Computed values

formula, symmetry, functional, result
PaScRb2Se4, "P2/m, no. 10", r2SCAN+rVV10, mean Bader atomic volume of rubidium 27.5 Å³; mean Bader atomic volume of scandium 11.7 Å³; mean Bader atomic volume of protactinium 22.2 Å³; mean Bader atomic volume of selenium 35.6 Å³
BaIr(PO4)2, C2/m, r2SCAN, mean Bader atomic volume of barium 25.0 Å³; mean Bader atomic volume of iridium 12.0 Å³; mean Bader atomic volume of phosphorus 2.9 Å³; mean Bader atomic volume of oxygen 14.9 Å³
BaLaPt2, P4/mmm, r2SCAN, mean Bader atomic volume of barium 25.6 Å³; mean Bader atomic volume of lanthanum 20.1 Å³; mean Bader atomic volume of platinum 29.8 Å³
C5H8FNO2, "P212121, no. 19", r2SCAN+rVV10, mean Bader atomic volume of carbon 7.1 Å³; mean Bader atomic volume of hydrogen 4.7 Å³; mean Bader atomic volume of oxygen 16.7 Å³; mean Bader atomic volume of nitrogen 10.8 Å³; mean Bader atomic volume of fluorine 15.1 Å³
Tl3AtCl2, "C2/c, no. 15", r2SCAN+rVV10, mean Bader atomic volume of thallium 33.0 Å³; mean Bader atomic volume of astatine 51.2 Å³; mean Bader atomic volume of chlorine 33.4 Å³
V3OF11, "P21, no. 4", r2SCAN+U+rVV10, mean Bader atomic volume of vanadium 6.5 Å³; mean Bader atomic volume of oxygen 13.4 Å³; mean Bader atomic volume of fluorine 13.5 Å³
GaPb3Cl7, "C2/m, no. 12", r2SCAN+rVV10, mean Bader atomic volume of gallium 28.7 Å³; mean Bader atomic volume of lead 23.7 Å³; mean Bader atomic volume of chlorine 30.7 Å³
EuNaP4O12, "P21/c, no. 14", r2SCAN, mean Bader atomic volume of sodium 9.1 Å³; mean Bader atomic volume of europium 14.8 Å³; mean Bader atomic volume of phosphorus 2.8 Å³; mean Bader atomic volume of oxygen 15.9 Å³
ZnHf2, "I4/mmm, no. 139", r2SCAN, mean Bader atomic volume of hafnium 18.4 Å³; mean Bader atomic volume of zinc 20.3 Å³
hexagonal TiBaS3, "P63/mmc, no. 194", r2SCAN, mean Bader atomic volume of barium 26.6 Å³; mean Bader atomic volume of titanium 8.6 Å³; mean Bader atomic volume of sulfur 27.0 Å³
Ba3S5H4, "P-3m1, no. 164", r2SCAN+rVV10, mean Bader atomic volume of barium 28.5 Å³; mean Bader atomic volume of hydrogen 8.0 Å³; mean Bader atomic volume of sulfur 38.1 Å³
Sb2Te2Se, "R3m, no. 160", r2SCAN+rVV10, mean Bader atomic volume of antimony 24.8 Å³; mean Bader atomic volume of tellurium 35.9 Å³; mean Bader atomic volume of selenium 32.5 Å³
Cr2K2GeSe6, "C2/m, no. 12", r2SCAN+rVV10, mean Bader atomic volume of potassium 22.0 Å³; mean Bader atomic volume of chromium 10.7 Å³; mean Bader atomic volume of germanium 13.0 Å³; mean Bader atomic volume of selenium 31.8 Å³
AgCu2O10S2, "C2/m, no. 12", r2SCAN, mean Bader atomic volume of silver 18.4 Å³; mean Bader atomic volume of copper 8.3 Å³; mean Bader atomic volume of sulfur 3.5 Å³; mean Bader atomic volume of oxygen 13.6 Å³
SnPd6V, "P4/mmm, no. 123", r2SCAN, mean Bader atomic volume of vanadium 10.2 Å³; mean Bader atomic volume of palladium 16.1 Å³; mean Bader atomic volume of tin 15.4 Å³
MnGaCr4S8, F-43m, r2SCAN, mean Bader atomic volume of manganese 13.7 Å³; mean Bader atomic volume of gallium 13.8 Å³; mean Bader atomic volume of chromium 9.8 Å³; mean Bader atomic volume of sulfur 23.5 Å³
Cu17MgCa, "R3m, no. 160", r2SCAN, mean Bader atomic volume of calcium 12.7 Å³; mean Bader atomic volume of magnesium 6.7 Å³; mean Bader atomic volume of copper 13.6 Å³
Sr6MnO8, Fm-3m, r2SCAN+U, mean Bader atomic volume of strontium 17.4 Å³; mean Bader atomic volume of manganese 7.5 Å³; mean Bader atomic volume of oxygen 16.7 Å³
ZnAgCu2Mg2Sc2, "P-4m2, no. 115", r2SCAN, mean Bader atomic volume of scandium 11.8 Å³; mean Bader atomic volume of magnesium 6.1 Å³; mean Bader atomic volume of copper 24.0 Å³; mean Bader atomic volume of silver 27.8 Å³; mean Bader atomic volume of zinc 25.2 Å³
Ga4Pt2Zr3, "C2/m, no. 12", r2SCAN, mean Bader atomic volume of zirconium 14.6 Å³; mean Bader atomic volume of platinum 23.4 Å³; mean Bader atomic volume of gallium 16.4 Å³
La2N2Te, C2/c, r2SCAN, mean Bader atomic volume of lanthanum 21.2 Å³; mean Bader atomic volume of nitrogen 13.7 Å³; mean Bader atomic volume of tellurium 40.3 Å³
Ti2Mn2CoRhGe2, P-4m2, r2SCAN, mean Bader atomic volume of titanium 9.0 Å³; mean Bader atomic volume of manganese 12.1 Å³; mean Bader atomic volume of cobalt 13.1 Å³; mean Bader atomic volume of rhodium 16.8 Å³; mean Bader atomic volume of germanium 14.2 Å³
Sc8PTe4S3, "R-3m, no. 166", r2SCAN, mean Bader atomic volume of scandium 11.6 Å³; mean Bader atomic volume of phosphorus 28.4 Å³; mean Bader atomic volume of tellurium 35.9 Å³; mean Bader atomic volume of sulfur 26.2 Å³
Mg5Pt6Zn, Cmmm, r2SCAN, mean Bader atomic volume of magnesium 5.1 Å³; mean Bader atomic volume of platinum 24.3 Å³; mean Bader atomic volume of zinc 11.1 Å³
Tc3Se4I, "P21/c, no. 14", r2SCAN+rVV10, mean Bader atomic volume of technetium 13.6 Å³; mean Bader atomic volume of selenium 28.6 Å³; mean Bader atomic volume of iodine 44.2 Å³
Al7Au4Mg3, "C2/m, no. 12", r2SCAN, mean Bader atomic volume of magnesium 6.6 Å³; mean Bader atomic volume of gold 37.2 Å³; mean Bader atomic volume of aluminum 11.6 Å³
Hf2SnP, P63/mmc, r2SCAN, mean Bader atomic volume of hafnium 15.0 Å³; mean Bader atomic volume of tin 29.7 Å³; mean Bader atomic volume of phosphorus 22.3 Å³
Ga2ZnCo2, "P4/mbm, no. 127", r2SCAN, mean Bader atomic volume of cobalt 12.6 Å³; mean Bader atomic volume of zinc 13.2 Å³; mean Bader atomic volume of gallium 13.1 Å³
CrGaMgS4, "Imma, no. 74", r2SCAN, mean Bader atomic volume of magnesium 6.4 Å³; mean Bader atomic volume of gallium 10.4 Å³; mean Bader atomic volume of chromium 9.9 Å³; mean Bader atomic volume of sulfur 26.9 Å³
VSO4F, "P-1, no. 2", r2SCAN+U, mean Bader atomic volume of vanadium 7.9 Å³; mean Bader atomic volume of sulfur 3.4 Å³; mean Bader atomic volume of oxygen 15.0 Å³; mean Bader atomic volume of fluorine 13.9 Å³
Tl3Sc2CrTe6, C2/m, r2SCAN+rVV10, mean Bader atomic volume of thallium 30.7 Å³; mean Bader atomic volume of scandium 12.0 Å³; mean Bader atomic volume of chromium 12.9 Å³; mean Bader atomic volume of tellurium 38.9 Å³
CrAg2TlCl8, "P2/m, no. 10", r2SCAN+U+rVV10, mean Bader atomic volume of thallium 18.8 Å³; mean Bader atomic volume of silver 18.6 Å³; mean Bader atomic volume of chromium 9.3 Å³; mean Bader atomic volume of chlorine 27.1 Å³